Simulation summary

With MACE-MPA-0 (machine-learned potential), we obtain for orthorhombic O₄ScTa (Pmn2₁) a formation energy from the elements of -3.27 eV atom⁻¹.

With M05, we obtain for a Ru dopant on an Al site (RuAl) in rhombohedral AlLaO₃ (Ru doping level: 12.5%) a calculated E_gap (HOMO-LUMO) of 3.098 eV, a total spin moment ms of the cell of 1 μB and a maximum site-projected spin moment of 0.821 μB.

Calculations on the neutral Al vacancy (VAl) in orthorhombic Al₂La₃O₉Ti (Cmmm) (simulation box of 30 atoms) with r2SCAN+D3(BJ)-ATM yield an electronic density of states near the Fermi level (within about 0.4 eV) of 0.074 states/eV per atom, a spin polarisation near the Fermi level of -28.20 %, a total spin moment ms of the cell of 1 μB and a maximum site-projected spin moment of 0.578 μB.

With vdW-DF-C09, we obtain for tetragonal BaCuMg (P4/nmm) (remark: doubtful: it includes the strain energy of another functional's geometry) a formation energy from the elements of 0.01 eV atom⁻¹.

With optPBE-vdW, we obtain for monoclinic BiCa₂HfO₆ (C2/m) (remark: doubtful: the average over energy may be far from the value at the Fermi level itself, and can even change the other way) an electronic density of states near the Fermi level (within about 0.4 eV) of 0.216 states/eV per atom.

Calculations on a Ru dopant on a Si site (RuSi) in trigonal Si₂Ta (P3₁12) (1 in every 18 substituted) with r²SCAN yield an electronic density of states near the Fermi level (within about 0.4 eV) of 0.357 states/eV per atom.

With r2SCAN+D3(BJ), we obtain for trigonal ordered Hf₀.₂₅Ti₀.₇₅Se₂ (P-3m1) a volume of 22.6 Å3/atom.

With r²SCAN, we obtain for Ti2Al5 (C2/m) a volume of 16.3 Å3/atom.

With HISS, we obtain for a (001)-oriented surface of orthorhombic RuTi₂ (Cmcm) (11.0 Å thick film) a vacuum work function of 4.72 eV.

Calculations on orthorhombic CPZr₃ (Cmcm) with PET-OMAD-S (machine-learned potential) yield a formation energy from the elements of -1.16 eV atom⁻¹.

Calculations on monoclinic FeMn₂S₄ (Cm) with r²SCAN yield an electronic density of states near the Fermi level (within about 0.4 eV) of 0.308 states/eV per atom, a spin polarisation near the Fermi level of -2.78 % and a maximum site-projected spin moment of 4.155 μB.

With HSE06, we obtain for a N dopant on an O site (NO) in cubic AsBa₂O₆Sc (Fm-3m) (1 in every 24 substituted) a substitutional energy of 5.68 eV.

With HSE06, we obtain for a Pb dopant on an Ag site (PbAg) in tetragonal AgCCa₂Ir (P4/mmm) (1 in every 6 substituted) a substitutional energy of -0.36 eV.

Calculations on tetragonal AuNdSb₂ (P4/nmm) with PBEsol yield a length of lattice vector a of 4.395 Å, a unit-cell parameter c of 9.994 Å, a ρ of 10.06 g cm⁻³, a mean nearest-neighbour distance of 2.997 Å and a shortest nearest-neighbor distance of 2.847 Å.

With HSE06, we obtain for the neutral Cu vacancy (VCu) in tetragonal As₄CuHf₂ (P-4m2) (simulation box of 28 atoms) an electronic density of states near the Fermi level (within about 0.4 eV) of 0.181 states/eV per atom.

Calculations on the neutral Th vacancy (VTh) in tetragonal Ge₂Ir₂Th (P4/nmm) (simulation box of 40 atoms) with vdW-DF2 yield an electronic density of states near the Fermi level (within about 0.4 eV) of 0.504 states/eV per atom.

With PBEsol, we obtain for a (100)-oriented surface of tetragonal HgS₃Sn₂ (I4/mmm) (3.9 Å thick film) an ionization potential of 5.36 eV.

Calculations on the (10-10) surface of Mg3RhCu2 (P-3m1) (15.2 Å film) with HSE06 yield a calculated energy gap of 0.00 eV.

With BEEF-vdW, we obtain for a (010)-oriented surface of monoclinic BaClN₃ (P2₁/m) (4.4 Å thick film) (remark: doubtful: it includes the strain energy of another functional's geometry) a surface energy σ of 0.28 J m-2.

Calculations on neutral antisite Ge on the S sublattice (GeS) (next to 1 Cr, 1 Cu and 2 Ge) in monoclinic CrCuGeS₄ (C2/m) (simulation box of 28 atoms) with PBEsol+DMFT yield a long-time d-shell moment in the paramagnet (maximum over sites) of 3.317 μB and a largest instantaneous d-shell magnetic moment of 3.524 μB.

With HSE06, we obtain for monoclinic Cd₅MgTe₆ (Cm) a volume of 35.1 Å3/atom.

With HSEsol, we obtain for a (101)-oriented surface of tetragonal Ru₂Ta (I4₁/amd) (7.6 Å thick film) a vacuum work function of 4.47 eV.

With HSE06, we obtain for a Zn dopant on a Ga site (ZnGa) in monoclinic Ga₂O₇Ti₂ (P2₁/c) (1 in every 8 substituted) a length of lattice vector a of 5.197 Å, a unit cell dimension b of 9.830 Å, a unit-cell parameter c of 5.467 Å, an average bond length at the dopant site (5 nearest neighbors) of 2.051 Å and a per-atom volume change ΔV/V0 of -1.003 %.

With r²SCAN, we obtain for the (100) surface of Sc2Al3Ge2 (C2/m) (9.6 Å film) a mean nearest-neighbour distance of 2.682 Å, a vertical distance between the film's topmost and bottommost nuclei of 8.261 Å and a shortest nearest-neighbor distance of 2.590 Å.